Simulation summary

crystal; space group; case; theory; remark; density of states N(E) averaged over approximately EF ± 0.2 eV [states/eV per atom]
Nb5W4Co; P4/mmm; +3% biaxial strain in the (100) plane; WC; "not the ground state; doubtful"; 0.793